Calculated properties

* tetragonal BiOI, -0.8% biaxial strain in the (001) plane: WC computed bandgap 1.57 eV; vs measured: unstrained BiOI (P4/nmm): band gap = 1.86 eV
* Sb₄AlP₂As₃ (I4̄m2): DFT-PBEsol computed bandgap 0.00 eV
* RuCo₃Si₈ (R3̄m), at 4 GPa: DFT-PBEsol computed bandgap 0.00 eV
* ZrPtSi (Pnma), +2.25% biaxial strain in the (001) plane, other dimensions held: DFT-PBEsol computed bandgap 0.00 eV